DFT results

Formula, Space group, System, Theory, Density of states within about 0.4 eV of the Fermi level [states/eV per atom], Spin polarisation near the Fermi level [%], Net spin moment of the cell [μB], Largest spin moment on one atom [μB]
Fe4Pt5Ni4, P-1, "neutral Fe vacancy, 26-atom supercell", HSE06, 0.274, -14.31, 35.45, 3.639